DFT results

crystal & case & theory & remark & Zn 2p3/2 BE shift from the substrate signal [eV] \\
\hline
fluorinated wurtzite ZnO(10-10) with 11.9 F per nm² & surface Zn atom (bonded to 2 O and F, and to F of the adsorbate; 2.7 Å below the adsorbate-free surface's top heavy atom) beside reacted F2 (split into 2 × F (on Zn)), coverage 0.75 per nm² & PBEsol ΔSCF on r2SCAN+rVV10 geometries & its lab check passed, but had no case like this; the surface is metastable, as it has a lower form; other products may be lower & 0.76 \\